Calculated properties

Hf₄Ti₂Os₄Au₃ (I4/mmm) was studied in r2SCAN, where its cell volume per atom equals 17 Å^3/atom.